Calculated properties

- a-Pr0.7La0.3O0.91N0.39/GaN interface: dielectric-dependent PBE0 (remark: a learned potential made the glass; 4f levels left out) calculated Eg of the dielectric 2.832 eV
- a-BDyO3/GaN interface: dielectric-dependent PBE0 (remark: a learned potential made the glass; 4f levels left out) calculated Eg of the dielectric 7.186 eV
- amorphous Sr0.8Si0.2O1.2 on 4H-SiC: dielectric-dependent PBE0 (remark: a learned potential made the glass) calculated Eg of the dielectric 5.087 eV
- a-Ca0.9Hf0.1O1.1/4H-SiC interface: dielectric-dependent PBE0 (remark: a learned potential made the glass) calculated Eg of the dielectric 4.915 eV
- a-LaO0.91N0.39/InGaAs2 interface: dielectric-dependent PBE0 (remark: a learned potential made the glass; this method failed its lab check) calculated Eg of the dielectric 2.799 eV
- amorphous Ge0.7Sm0.3O1.85 on GaN: dielectric-dependent PBE0 (remark: a learned potential made the glass; 4f levels left out) calculated Eg of the dielectric 5.890 eV
- amorphous Al0.6Sn0.4O1.03N0.44 on GaN: dielectric-dependent PBE0 (remark: a learned potential made the glass) calculated Eg of the dielectric 3.134 eV
- a-Sc0.7Nb0.3O1.8/GaN interface: dielectric-dependent PBE0 (remark: a learned potential made the glass) calculated Eg of the dielectric 5.448 eV
- a-Mg0.6Zr0.4O1.4/4H-SiC interface: dielectric-dependent PBE0 (remark: a learned potential made the glass) calculated Eg of the dielectric 6.017 eV
- a-B0.7Sr0.3O1.35/GaN interface: dielectric-dependent PBE0 (remark: a learned potential made the glass) calculated Eg of the dielectric 7.929 eV
- a-La0.5Si0.5O1.07N0.46/GaN interface: dielectric-dependent PBE0 (remark: a learned potential made the glass) calculated Eg of the dielectric 4.966 eV
- a-Ti0.6Er0.4O1.8/GaN interface: dielectric-dependent PBE0 (remark: a learned potential made the glass; 4f levels left out) calculated Eg of the dielectric 5.119 eV
- amorphous Ti0.6Ga0.4O1.31N0.33 on 4H-SiC: dielectric-dependent PBE0 (remark: a learned potential made the glass) calculated Eg of the dielectric 4.046 eV
- a-Al2O3/InGaSb2 interface: dielectric-dependent PBE0 (remark: a learned potential made the glass; this method failed its lab check) calculated Eg of the dielectric 7.250 eV
- amorphous Ho0.7Mg0.3O1.35 on Si3Ge: dielectric-dependent PBE0 (remark: a learned potential made the glass; this method failed its lab check; 4f levels left out) calculated Eg of the dielectric 5.542 eV
- a-GaO1.09N0.27/InP interface: dielectric-dependent PBE0 (remark: a learned potential made the glass; this method failed its lab check) calculated Eg of the dielectric 3.633 eV
- a-Si2Ta2O9/GaN interface: dielectric-dependent PBE0 (remark: a learned potential made the glass) calculated Eg of the dielectric 6.757 eV
- a-B0.7Si0.3ON0.43/Si interface: dielectric-dependent PBE0 (remark: a learned potential made the glass; this method failed its lab check) calculated Eg of the dielectric 7.870 eV
- a-Al0.7Zr0.3O1.65/4H-SiC interface: dielectric-dependent PBE0 (remark: a learned potential made the glass) calculated Eg of the dielectric 6.869 eV
- a-Ta0.6Sc0.4O2.1/GaN interface: dielectric-dependent PBE0 (remark: a learned potential made the glass) calculated Eg of the dielectric 5.886 eV
- a-Hf2Y2O7/InGaAs2 interface: dielectric-dependent PBE0 (remark: a learned potential made the glass; this method failed its lab check) calculated Eg of the dielectric 6.184 eV
- a-Al0.5Ca0.5O0.76N0.33/GaN interface: dielectric-dependent PBE0 (remark: a learned potential made the glass) calculated Eg of the dielectric 4.352 eV
- a-HfTiO4/GaP interface: dielectric-dependent PBE0 (remark: a learned potential made the glass; this method failed its lab check) calculated Eg of the dielectric 5.129 eV
- a-SrZrO3/GaN interface: dielectric-dependent PBE0 (remark: a learned potential made the glass) calculated Eg of the dielectric 5.605 eV